Calculated properties

1. CCuN (space group P6mm): PET-OMAD-S+D3(BJ) (machine-learned potential) (remark: doubtful: it relaxed to a cell whose proportions differ from the given one's by over 8%) enthalpy of formation 0.49 eV/atom; vs experimental value: CCuN (phase not stated): formation enthalpy = 95 kJ/mol, or 0.328 eV/atom (298 K)
2. calcium thorium iodide CaThI6 (space group C2/m): rVV10 enthalpy of formation -1.73 eV/atom
3. AlAs2Ga2InSb2 (space group Amm2): r²SCAN enthalpy of formation -0.31 eV/atom
4. ruthenium tungsten nitride RuW2N3 (space group R32): OFR2 enthalpy of formation -0.09 eV/atom
5. Ag2GeHgS3Te (space group Cm): HSE06 enthalpy of formation -0.25 eV/atom
6. MgLaCuGa2 (space group I-4m2): LAK (remark: doubtful: it includes the strain energy of another functional's geometry) enthalpy of formation -0.46 eV/atom
7. Rb2InBiI6 (space group R-3): PBEsol enthalpy of formation -1.05 eV/atom
8. GaIn3S2Se2 (space group R3m): PBEsol+D3 enthalpy of formation -0.61 eV/atom